Simulation summary

ZnWMoO7 (space group P21) was studied in DFT-r2SCAN, where its net magnetic moment μ equals 0.00 Bohr magnetons per atom. V2O5 (space group I41) was studied in r2SCAN+U, where its net magnetic moment μ equals 0.00 Bohr magnetons per atom. PdScB (space group F-43m, No. 216) was studied in DFT-r2SCAN, where its net magnetic moment μ equals 0.12 Bohr magnetons per atom. Within DFT-r2SCAN, Fe3Hf2P (space group P63/mmc, No. 194) is found to have a net magnetic moment μ of 0.00 Bohr magnetons per atom. Within r2SCAN+U, UFe2O6 (space group P42/mnm, No. 136) is found to have a net magnetic moment μ of 0.00 Bohr magnetons per atom. AuNaTe (space group P63/mmc, No. 194) was studied in HSE06+D3, where its net magnetic moment μ equals 0.00 Bohr magnetons per atom. AgCs2F6 (space group I4/mmm, No. 139) was studied in DFT-HSE06, where its net magnetic moment μ equals 0.00 Bohr magnetons per atom. CuPbCs2Cl6 (space group Fm-3m, No. 225) was studied in r2SCAN+rVV10, where its net magnetic moment μ equals 0.00 Bohr magnetons per atom. Within DFT-r2SCAN, Zr6CoAu (space group Pm-3) is found to have a net magnetic moment μ of 0.00 Bohr magnetons per atom. Within DFT-r2SCAN, LaSbS (space group P4/nmm, No. 129) is found to have a net magnetic moment μ of 0.00 Bohr magnetons per atom. TaSnSe2 (space group P63/mmc, No. 194) was studied in HSEsol, where its net magnetic moment μ equals 0.00 Bohr magnetons per atom. perovskite-type RbNbO3 (space group Amm2) was studied in r2SCAN+U, where its net magnetic moment μ equals 0.00 Bohr magnetons per atom. Within DFT-r2SCAN, CuTi2N (space group P63/mmc, No. 194) is found to have a net magnetic moment μ of 0.00 Bohr magnetons per atom. RbKGdTaO5 (space group P4/nmm) was studied in DFT-r2SCAN, where its net magnetic moment μ equals 0.78 Bohr magnetons per atom. LaRaLiTe3 (space group Cmcm, No. 63) was studied in DFT-PBE, where its net magnetic moment μ equals 0.00 Bohr magnetons per atom. LiBC2 (space group C2) was studied in DFT-r2SCAN, where its net magnetic moment μ equals 0.00 Bohr magnetons per atom. Within DFT-r2SCAN, Ni21Ge2B6 (space group Fm-3m, No. 225) is found to have a net magnetic moment μ of 0.05 Bohr magnetons per atom. B2 BeNi was studied in r2SCAN+rVV10, where its net magnetic moment μ equals 0.00 Bohr magnetons per atom. Within DFT-r2SCAN, TbS2 (space group P21/c, No. 14) (remark: 4f moments left out) is found to have a net magnetic moment μ of 0.00 Bohr magnetons per atom. BaAu2As2 (space group I4/mmm) was studied in DFT-r2SCAN, where its net magnetic moment μ equals 0.00 Bohr magnetons per atom. Within DFT-HSE06, AuRbSe (space group Cmcm, No. 63) is found to have a net magnetic moment μ of 0.00 Bohr magnetons per atom. Within DFT-PBE, TaHfCrO6 (space group Fdd2, No. 43) is found to have a net magnetic moment μ of 0.00 Bohr magnetons per atom. Within r2SCAN+U+rVV10, MnLiO2 (space group P21/c, No. 14) is found to have a net magnetic moment μ of 0.00 Bohr magnetons per atom. Within DFT-r2SCAN, ZrScAs4 (space group Pmn21, No. 31) is found to have a net magnetic moment μ of 0.00 Bohr magnetons per atom.